{"formula": "amorphous Al2O3 with 7.2 OH per nm²", "case": "Al atom (in C2H6Al; bonded to 2 C, and to 2 O of the surface) of the adsorbed product of the step O-H* + AlMe3 → O-AlMe2* + CH4, coverage 0.90 per nm²", "xc": "HSE06 ΔSCF on r²SCAN+rVV10 geometries", "remark": "not checked against measurements; one small patch, and a learned potential made the glass; the surface is metastable, as it has a lower form; the product may have lower forms", "Al 2p3/2 BE shift from Al bound to 3 C in gas-phase TMA [eV]": -0.75}
{"formula": "F/AlN(0001) at θ = 0.75 F per surface Al", "case": "surface Al atom (bonded to F and 3 N; 1.7 Å below the adsorbate-free surface's top heavy atom) beside intact adsorbed InMe3, θ = 1.00 nm⁻²", "xc": "r²SCAN ΔSCF on r²SCAN+rVV10 geometries", "remark": "its lab check passed, but had no case like this; the slab has an unscreened polarization field; partly dissociated, with a bond stretched by over 18%; the slab's own field lowers the top's lines by roughly 0.55 eV against the substrate's; at best metastable, as a reacted form is lower; a bond of the surface opens", "ΔBE(Al 2p3/2) vs. the substrate peak [eV]": -0.48, "Al 2p3/2 core-level shift excluding final-state screening, relative to the same line of the substrate [eV]": -0.87}